DFT results

compound, system, theory, remark, result
shorted capacitor of wurtzite Al0.67Sc0.33N (0001) on Pt(111) and under Hf-ended HfN(111), "8 cation planes thick, ordered alloy with zigzag chains of the rarer cation, fcc Pt and rock-salt HfN strained to fit the film, abrupt single-domain model", RPBE on r²SCAN+rVV10 geometries, not checked against measurements; a band edge may be pinned at the Fermi level, difference in average electron barrier height of the two interfaces (polarization up minus down) -0.56 eV
shorted capacitor of wurtzite Al0.67Sc0.33N (0001) on Pt(111) and under Nb-ended NbN(111), "8 cation planes thick, ordered alloy with zigzag chains of the rarer cation, fcc Pt and rock-salt NbN strained to fit the film, abrupt single-domain model", PBEsol on r²SCAN+rVV10 geometries, "not checked against measurements; the top electrode is strained by up to 5.0%; a band edge is near the Fermi level in r2SCAN+rVV10, so carriers may spill into the film", difference in average electron barrier height of the two interfaces (polarization up minus down) -0.78 eV
Rh(111)/Pca2_1-Hf₀.₅Zr₀.₅O₂(111)/Rh(111) junction in short circuit, "6 cation planes thick, ordered alloy, fcc Rh strained to fit the film, abrupt single-domain model, polarization counted from cubic fluorite, with 1/2 O removed and 1/2 F added for each outermost cation at its top interface", TASK on r²SCAN+rVV10 geometries, not checked against measurements, difference in average electron barrier height of the two interfaces (polarization up minus down) 0.06 eV
shorted metal-ferroelectric-metal structure of Pca2_1 HfO₂(001) with Mo(110) as top and bottom electrodes, "8 cation planes thick, bcc Mo strained to fit the film, abrupt single-domain model, polarization counted from cubic fluorite, with 1/2 O added for each outermost cation at its top interface", LDA on r²SCAN+rVV10 geometries, not checked against measurements, difference in average electron barrier height of the two interfaces (polarization up minus down) -0.28 eV; Eup − E_down per unit area -0.02 J m⁻²
"capacitor at V = 0 (film: wurtzite Al₀.₆₇Sc₀.₃₃N (0001), both electrodes: TiN (111) with Ti termination)", "8 cation planes thick, ordered alloy with zigzag chains of the rarer cation, rock-salt TiN strained to fit the film, single domain, with 1/3 F added for each outermost cation at its top interface", PBEsol on r²SCAN+rVV10 geometries, "not checked against measurements; the electrode is strained by up to 5.6%; an interface reacted; a band edge is near the Fermi level in r2SCAN+rVV10, so carriers may spill into the film", difference in average electron barrier height of the two interfaces (polarization up minus down) -0.09 eV
"tetragonal P4mm PbTiO₃ (001) grown on a SrO-terminated SrRuO₃(001) bottom electrode and capped with a Pd(001) top electrode, in short circuit", "17 cation planes thick, ending in TiO2, cubic perovskite SrRuO3 and fcc Pd strained to fit the film, abrupt single-domain model", RPBE on r²SCAN+rVV10 geometries, "not checked against measurements; sensitive to spin; a band edge is near the Fermi level in r2SCAN+rVV10, so carriers may spill into the film; carriers spilled into the film in r2SCAN+rVV10, so barriers and fields reflect a pinned band edge, not the interface", difference in average electron barrier height of the two interfaces (polarization up minus down) 0.33 eV
Ir(111)/Pca2_1-Hf₀.₅Zr₀.₅O₂(111)/Ir(111) junction in short circuit, "6 cation planes thick, ordered alloy, fcc Ir strained to fit the film, abrupt single-domain model, polarization counted from cubic fluorite, with 1/2 O removed and 1/2 N added for each outermost cation at its top interface", r²SCAN+rVV10, not checked against measurements, difference in average electron barrier height of the two interfaces (polarization up minus down) -0.22 eV; Eup − E_down per unit area 0.04 J m⁻²; top-electrode voltage at which both polarization states are equally stable (to first order) -0.07 V
"wurtzite Al₀.₆₇Sc₀.₃₃N(0001) grown on Pt(111) and capped with Au(111), under short-circuit conditions", "8 cation planes thick, ordered alloy with zigzag chains of the rarer cation, fcc Pt and fcc Au strained to fit the film, abrupt single-domain model", r²SCAN+rVV10, not checked against measurements, difference in average electron barrier height of the two interfaces (polarization up minus down) -0.61 eV; Eup − E_down per unit area -0.22 J m⁻²; top-electrode voltage at which both polarization states are equally stable (to first order) 0.11 V
polar Pca2_1 Hf₀.₅Zr₀.₅O₂(001) slab between the N faces of two TiN(111) electrodes shorted together, "8 cation planes thick, ordered alloy, rock-salt TiN strained to fit the film, abrupt single-domain model, polarization counted from cubic fluorite, with 1 O added for each outermost cation at its top interface", PBEsol on r²SCAN+rVV10 geometries, not checked against measurements; an electrode reconstructed; sensitive to spin, difference in average electron barrier height of the two interfaces (polarization up minus down) -1.72 eV